DFT results

Compound	Space group	System	Theory	Remark	Result
Ba3Fe2O9Zr	P-3m1	S dopant on an O site (next to 2 Fe), 11.1% S	HSE	doubtful: the moment doesn't fit the electron count, so bands are partly filled on this k-mesh	theoretical electronic gap between occupied and empty levels 0.000 eV; total spin magnetic moment of the cell 8.5 μB; maximum local spin moment 3.799 μB
O3SZn4	I-42m	(100) face, 11.9 Å film	HSE12s	-	electron affinity χ 3.90 eV